Calculated properties

CdAl2Te4 [P-42m] by r²SCAN → a-axis length 6.003 Å, lattice parameter c 6.393 Å
AsSc<sub>4</sub>Se<sub>3</sub>(100) surface [I4/mmm, No. 139], 5.4 Å thin film by PET-OMat-S (machine-learned potential) → surface energy per unit area 0.4 J/m²